DFT results

1. PbO (I4/m), neutral Pb interstitial, 24-atom cell, Pb-rich: hybrid DFT (HSE06) (remark: doubtful: it includes the strain energy of another functional's geometry) defect formation enthalpy ΔH_f 2.67 eV
2. Sc2CrH6(111) (Fm-3m), 15.0-Å-thick slab: r2SCAN+rVV10 (remark: doubtful: it includes the strain energy of another functional's geometry) surface energy γ 1.25 J m⁻²
3. NbMoSe4 (C2/m), isolated sheet, 2L: DFT (r2SCAN) work function 5.68 eV
4. GeAs2Te4 (R-3m): GW (G0W0@r2SCAN) calculated largest E_g near the Fermi energy 0.475 eV, calculated E_gap (HOMO-LUMO) 0.475 eV